Computed values

We ran DFT-PBEsol on the band of the antisymmetric deformation of CH3 bonded to Si (6 modes per cell) at the reacting site after the step O-H* + SiMe3(NMe2) → O-SiMe3* + HNMe2 on Ge(100)-2×1 saturated with one OH and one H per dimer (OH groups aligned on one side of the row) (1.3 nm² cell) (remark: the product may have lower forms) and found that its mean harmonic wavenumber weighted by IR intensity is 1379 cm⁻¹. We ran r2SCAN ΔSCF on r2SCAN+rVV10 geometries on an Al atom (bonded to 3 Br) of gaseous aluminium tribromide (AlBr3) (isolated molecule) (remark: its lab check passed, but lacked some of these elements) and found that its Al 2p3/2 XPS peak shift in binding energy, referenced to Al with 3 bonded Cl neighbours in AlCl3 vapour is -0.36 eV, its initial-state term of ΔEB(Al 2p3/2) relative to Al attached to 3 Cl in AlCl3 gas is 0.09 eV and its final-state contribution to the Al 2p3/2 core-level shift relative to Al bonded to 3 Cl in gas-phase AlCl3 is -0.45 eV.